DFT results

P21/c Bi2O3 (10-1)/Pm-3m SrTiO3 (100) heterostructure / r2SCAN+rVV10 with HSE06 band edges / VBM of Bi2O3 relative to SrTiO3: 0.619 eV / CBM of Bi2O3 relative to SrTiO3: 0.344 eV
Pmc21 AlGaN2 (010) [wurtzite (10-10)]/P42/mnm SnO2 (110) heterostructure / r2SCAN+rVV10 with HSE06 band edges / VBM of AlGaN2 relative to SnO2: 1.26 eV / CBM of AlGaN2 relative to SnO2: 2.79 eV